BiPd6Ca (Pmma), H interstitial defect | r2SCAN meta-GGA | Eb of one added H atom 0.46 eV | relaxation volume Ω_rel of an interstitial hydrogen atom 3.3 Å^3 | ΔM_tot of the cell on adding one H atom 0.00 μB